Computed values

r2SCAN+rVV10 run on amorphous As2Se3, reaction As-Se + HF → As-F + H-Se of one molecule with one As-Se bond, at one 2.4 Å bond picked as typical, with the attacked As bonded to 3 Se, and the leaving Se to 2 As at an angle of 106° to the bond, with the molecule beside it, before it reacts (remark: a learned potential made the glass) finished: Bader charge on the attacked As atom = 0.58 e, Bader effective charge of the departing Se atom = -0.42 e, Bader charge of the fluorine from the molecule = -0.80 e, Bader charge q(H) of the transferred atom = 0.70 e